| Crystal | Symmetry | System | Theory | Calculated electronic band gap [eV] | measured |
|---|---|---|---|---|---|
| TiGe$_{2}$ | Pnma, No. 62 | in the WGe$_{2}$ lattice | r2SCAN | 0.0 | unstrained TiGe2 (Fddd): band gap 0 eV (metallic, no gap) |
| Pb5Se6 | C2/m | - | OFR2 | 0.0 | - |
| GaZn$_{3}$Y$_{3}$La | R3m, No. 160 | 50% unlike-species pairs, R3m ordering | r2SCAN | 0.0 | - |
| SnLi$_{2}$I$_{4}$ | P1, No. 1 | 38% unlike-species pairs, P1 ordering | HSE06 | 2.2 | - |